PET-MAD-S 1.6 (machine-learned potential) gives CsLiAgCl2I (space group P21) a G_VRH of 3.91 GPa, a polycrystalline Young's modulus (Hill) of 10.33 GPa, a Γ-point frequency of the computational cell's topmost phonon branch of 420.7 cm^-1, a mixing energy relative to CsLi2Cl2I and CsAg2Cl2I in the P21/m structure of 14.48 meV/atom, a Poisson's ratio (Voigt–Reuss–Hill average) of 0.320 and a speed of sound (longitudinal, polycrystalline) of 1.982 km/s.

HSE06+BSE gives YLu2ScO6 (space group P1) a 589 nm refractive index with excitonic contributions included of 2.006.

PBEsol gives tetragonal CsKNa2Te2 (space group No. 99) (ε_biax = -1.2% in the (110) plane) a lowest q = 0 optical phonon frequency ν_opt (minus sign if imaginary) of 49.77 cm^-1.

LAK gives Mg3ZnO4 (space group Pmmm) (-3% uniaxial strain along [010]) a calculated energy band gap of 4.01 eV.

DSH predicts that orthorhombic Ba4Se3Te (space group No. 47) has a calculated energy band gap of 3.27 eV.

r²SCAN+D3(BJ) gives tetragonal Cu2SnGaP4 (space group No. 82) a formation energy of -0.06 eV/atom.

SevenNet-l3i5 (machine-learned potential) gives cubic YScCuNi (space group No. 216) a formation energy of -0.33 eV/atom.

r2SCAN gives benitoite-type BaSi4O9 a cell volume per atom of 12.3 Å3/atom.

PBEsol predicts that tetragonal Ti2FeIr2PtAl2 (space group No. 115) has a mean density of states in a window of roughly ±0.2 eV centred on EF of 0.319 states/eV per atom, a spin polarization near the Fermi level of -8.17 %, a G_VRH of 115.6 GPa, a polycrystalline Young's modulus (Hill) of 297.0 GPa, a second-order elastic constant C11 of 354.6 GPa and a second-order elastic constant C12 of 167.8 GPa.

PBEsol predicts that tetragonal HfSc3Pd2Au6 (space group No. 107) has a speed of sound (longitudinal, polycrystalline) of 4.082 km/s, a S-wave velocity of the polycrystalline material of 2.049 km/s and a θD from elastic constants of 263.5 K.

PBEsol gives orthorhombic VW2CN2 (space group No. 38) (fixed NbW2CN2 cell) a calculated energy band gap of 0.00 eV.

r2SCAN predicts that hexagonal VRh3 (space group No. 194) has a ρph(300 K) in the ab plane of 13.21 μΩ cm, a c-axis resistivity due to electron-phonon scattering at 300 K of 11.55 μΩ cm, a λ of 0.312 and an electron mean free path at 300 K of 8.945 nm.

r2SCAN predicts that rock salt CaO (space group No. 225) (-3% [110] uniaxial strain) has a calculated energy band gap of 4.07 eV. Experimentally, unstrained CaO (rock-salt, Fm-3m) has a band gap of 7.09 eV.

HISS gives tetragonal IrNiSi4 (space group No. 123) a calculated energy band gap of 0.00 eV.

HSE06+D3(BJ) predicts that ZnAsI (space group Cmcm) has a formation energy of -0.54 eV/atom.

PBEsol gives YZrN2 (space group P4/mmm) a bulk resistivity at room temperature of 15.7 μΩ cm.